Calculated properties

La2AgSi in Fm-3m by HSE12s -> calculated band gap 0.00 eV
VSb2 (vanadium diantimonide) in I4/mcm, -1% biaxial strain in the (110) plane by DFT-HSE06 -> calculated band gap 0.00 eV
B3P2Sb in P3m1, +1% biaxial strain in the (0001) plane, other dimensions held by TASK -> calculated band gap 0.58 eV
MgTiPtZn in F-43m by DFT-HSE06 -> calculated band gap 0.00 eV
MoFe3Si2 in P4/mmm, +1.6% uniaxial strain along [001], other dimensions held by LDA (VWN) -> calculated band gap 0.00 eV
TlSbF6 (thallium hexafluoroantimonate) in R-3m, +3% shear strain between [1-100] and [11-20] by DD-RSH-CAM -> calculated band gap 7.89 eV
LiTaN2 in I-42d by DSH -> calculated band gap 3.51 eV
Sc2NiGa in P4/mmm by DFT-HSE06 -> calculated band gap 0.00 eV
NbRh3Cd2 in P4/mmm by DFT-HSE06 -> calculated band gap 0.00 eV
Ba3Mg2 in P-3m1 by AM05 -> calculated band gap 0.00 eV
SnGe4C in I-4m2 by DFT-HSE06 -> calculated band gap 0.00 eV
Ag2CdSnSTe3 in Cm, -3% uniaxial strain along [010] by DFT-PBEsol -> calculated band gap 0.00 eV
SrThF6 in R-3 by DFT-PBEsol -> calculated band gap 6.92 eV
SrPbSeO6 in P312, on the lattice of SrPbTeO6 by DFT-PBEsol -> calculated band gap 1.08 eV
Li2InGaSe4 in I-4 by DFT-HSE06 -> calculated band gap 2.85 eV
Sr2TiNbO6 in I4/m, on the lattice of Sr2AlNbO6 by MS1 -> calculated band gap 0.00 eV
ZrCu2Cd in Fm-3m, on the lattice of ZrCu2Ga by DFT-HSE06 -> calculated band gap 0.00 eV
WSi3C4 in Amm2, -1.5% biaxial strain in the (001) plane by DFT-HSE06 -> calculated band gap 0.00 eV
Li2MgCdSb2 in P-4m2 by DFT-HSE06 -> calculated band gap 1.60 eV
Li2CdSnS4 in I-42m, -1.5% biaxial strain in the (001) plane by DFT-HSE06 -> calculated band gap 3.03 eV [experiment: unstrained Li2CdSnS4 (orthorhombic, Pmn21): band gap = 3.26 eV]
BaTa2O6 (barium metatantalate) in C2/m by DFT-HSE06 -> calculated band gap 5.60 eV [experiment: BaTa2O6 (orthorhombic): band gap = 4.1 eV]
Hg3Se2Te in P3m1 by DFT-r2SCAN -> calculated band gap 0.00 eV
ScInAl2N4 in R-3m, -3.6% biaxial strain in the (0001) plane by r2SCAN+rVV10 -> calculated band gap 1.52 eV
Zr4N3O in Cmmm by DFT-r2SCAN -> calculated band gap 0.00 eV